First-principles data

Calculations on the reaction SiMe2(tBu)(NMe2) → SiMe2(tBu)* + NMe2* (SiMe2(tBu)(NMe2) = (tert-butyl)(dimethylamino)dimethylsilane) on bare Ru(0001) surface (1.01 nm² surface unit cell, gas-phase pressure of 10 Pa) with transition-state theory on optB88-vdW//r2SCAN+rVV10 (remark: r2SCAN+rVV10 missed its lab check on sticking probabilities; a lower path may exist; crowded by its periodic images; with estimated vibrations) yield a log10 of the net rate per site in s⁻¹, ignoring competing reactions (150 °C) of -6.3, a log10 of the net rate per site in s⁻¹, ignoring competing reactions (250 °C) of -5.7, a log10 of the net rate per site in s⁻¹, ignoring competing reactions (350 °C) of -5.3 and a log10 of the net rate per site in s⁻¹, ignoring competing reactions (450 °C) of -5.0.